ordered PbS0.5Se0.5 (P4/mmm) / MACE-MPA-0 (machine-learned potential) / mean atomic volume: 28.8 Å3/atom
spinel ZnIn2O4 (Fd-3m) / MACE-MPA-0 (machine-learned potential) / mean atomic volume: 13.2 Å3/atom